DFT results

At the rev-vdW-DF2 level, SiF3N(CH3)2 adsorbed on Si/Ti-terminated Ti5Si3(0001) (remark: the program warned about an electronic state) shows a shortest adsorbate-to-substrate N–Ti bond distance of 2.27 Å, a shortest adsorbate-to-substrate Si–Ti bond distance of 2.67 Å, a shortest adsorbate-to-substrate F–Ti bond distance of 2.06 Å, a carbon–nitrogen bond length in the adsorbate of 1.49 Å, a nitrogen–silicon bond length in the adsorbate of 1.82 Å and a longest Si-F bond length in the adsorbate of 1.80 Å. At the rev-vdW-DF2 level, SiH2(NEt2)2 adsorbed on bare Ti(0001) (coverage 0.64 per nm², reacted: split into SiC8H20N2 (on Ti) and 2 × H (on Ti), 1 Si-H and 1 C-H bonds opened) shows a shortest N(adsorbate)-Ti(surface) bond length of 2.18 Å. At the r2SCAN+rVV10 level, SiH3(NMe2) adsorbed on bare tetragonal SrTiO3(001), TiO2-ended (coverage 0.83 per nm², intact) (remark: the real surface's reconstruction is left out) shows a shortest N(adsorbate)-Ti(surface) bond length of 2.13 Å, a shortest H(adsorbate)-Ti(surface) bond length of 1.83 Å, a shortest Si(adsorbate)-O(surface) bond length of 1.68 Å, a largest adsorption-induced change in Si-H bond length of 0.218 Å, a largest adsorption-induced change in Si-N bond length of 0.201 Å and a largest adsorption-induced change in C-N bond length of 0.023 Å. According to RPBE, NH2 adsorbed on TiN(111), with a full layer of F in the places of the next N (coverage 1.08 per nm², intact) (remark: an idealized termination; a bond of the surface opens) has a shortest N(adsorbate)-Ti(surface) bond length of 2.18 Å.